MgOsO₄ (Cmmm), (010) surface plane, 16.2 Å film by MS-B86bl → workfunction 5.7 eV
Pd₄Au₃ (Immm), (010) surface plane, 5.9 Å film by HISS → workfunction 5.3 eV
CaRuSn (P4/nmm), (100) surface, 13.5 Å film by LDA → workfunction 3.8 eV
TiWCu, (100) film, about 8 Å thick (on the ordered crystal's own axes), with Ni for the outermost Cu by PBEsol → workfunction 3.9 eV
rock-salt ThN, (001) surface plane, 7.7 Å film by PBEsol → workfunction 2.2 eV [experimental value: ThN (Fm-3m): work function = 3.1 eV]
BaMg₂Si₂ (I4/mmm), (100) surface plane, 9.2 Å film by HSEsol → workfunction 3.0 eV
SrPt₄Ga₂ (P4₂/mnm), (001) surface plane, 4.0 Å film by r2SCAN+SOC → workfunction 4.0 eV
pyrite-type PtO₂, (001) surface plane, 12.3 Å film by PBEsol → workfunction 6.4 eV
EuPd₃, (111)-oriented film, about 7 Å thick, with Y for the outermost Eu by HSE03 → workfunction 4.1 eV
In₃Te₂ (R3̄m), (112̄0) surface plane, 8.6 Å film by PBEsol → workfunction 4.3 eV
Au3InSb2 (I4/mmm), (110) surface, 11.2 Å film by vdW-DF → workfunction 4.6 eV
HfPdSi (P21/m), (010) surface, 5.8 Å film by r²SCAN → workfunction 4.4 eV
Sc2Cu2In (P4/mbm), (100) surface, 14.3 Å film by HSE06 → workfunction 3.4 eV
SrNiAl₂ (R3̄m), (112̄0) surface plane, 12.5 Å film by PBEsol → workfunction 3.6 eV
Ti₆CO₂ (Pnnm), (001) surface plane, 4.4 Å film by PBEsol → workfunction 3.3 eV
W₃Mo₂Ni (Amm2), (110) surface plane, 7.8 Å film by PBEsol → workfunction 4.3 eV
IrAl₂ (Cmcm), (001) surface plane, 17.8 Å film by r²SCAN → workfunction 4.2 eV
Ca₂Ga₃Al, (010)-oriented film, about 9 Å thick (on the ordered crystal's own axes) by r²SCAN → workfunction 3.7 eV
SrCaAg₃ (Cmcm), (001) surface plane, 9.3 Å film by HSE06 → workfunction 3.1 eV
CaIrGaAl (R3m), (11-20) surface, 8.5 Å film by LDA → workfunction 4.3 eV
Zr₂W₂C₃ (R3̄m), (112̄0) surface plane, 7.8 Å film by PBEsol (remark: doubtful: the cells may differ in a second way, such as a distortion that only some of them made, so their differences needn't come from the stated change) → workfunction 3.5 eV
PtAgBi₆ (R3̄), (112̄0) surface plane, 10.5 Å film by MGGAC → workfunction 4.2 eV
SrMg2PtGe (I4mm), (100) surface, 6.6 Å film by optB86b-vdW → workfunction 3.5 eV
CuAlF6 (R-3), (11-20) surface, 7.3 Å film by PBEsol → workfunction 9.6 eV
rutile VO2 (P42/mnm), (101) surface, 7.2 Å film by WC → workfunction 4.8 eV [experimental value: VO2 (P21/c): work function = 4.81 eV]
TaMoFe₄, (101̄0)-oriented film, about 8 Å thick, with Ru for the outermost Fe by PBEsol → workfunction 4.4 eV
LaIrSn₃, (100)-oriented film, about 10 Å thick (on the ordered crystal's own axes), with Cd for the outermost Sn by BLYP → workfunction 3.4 eV
Pd₅SnTe₂ (I4/mmm), isolated sheet, 1 layer by TASK (remark: doubtful) → workfunction 4.3 eV
W₂STe₃ (Pm), isolated sheet, 1 layer by LDA (remark: doubtful) → workfunction 5.1 eV
ScAu8Ga2 (P-1), (001) surface, 14.8 Å film by PBEsol → workfunction 4.7 eV
MnAl (Pmma), (100) surface plane, 21.3 Å film by r²SCAN (remark: doubtful) → workfunction 4.6 eV
Z phase (TaCrN), (100) surface plane, 7.5 Å film by r²SCAN → workfunction 4.2 eV